SrZnGa2 (space group Cmcm, no. 63) / PET-OMAD-S (machine-learned potential) / volume: 20.4 Å³ per atom